Simulation summary

Formula  Symmetry  Case  Method  Result
orthorhombic Y2Ir2Cu  Immm  -4.5% uniaxial strain along [010]  r2SCAN+SOC  cell volume per atom 19 Å^3/atom
orthorhombic CaYAg2Ga4  Amm2  -  DFT-r2SCAN  mass density 6.611 g/cm^3; mean nearest-neighbour (NN) spacing 2.733 Å; cell parameter a 6.635 Å; unit-cell parameter b 4.552 Å; lattice constant c 10.37 Å; avg. 1NN shell distance (Ag site) 2.931 Å